First-principles data

PtSe2O8 [C2/m] by MACE-MPA-0+D3(BJ) (machine-learned potential) → volume 16 Å³ per atom
tetragonal Ti2N2O [I4/mmm, tetragonal] by DFT (PBEsol) → volume 14 Å³ per atom
SnSb3 [Pmm2] by DFT (r2SCAN) → volume 30 Å³ per atom
RhPdZnAl [P4mm], +3% uniaxial strain along [110] by PET-MAD-S 1.6 (machine-learned potential) → volume 14 Å³ per atom